* wurtzite GaP, (10-10) surface, 13.3 Å film: DFT (PBEsol) EA 3.96 eV; vs measured: GaP (F-43m): electron affinity = 3.61 eV
* WSSe (P-3m1), sheet, 2 layers: DFT (PBE) EA 3.40 eV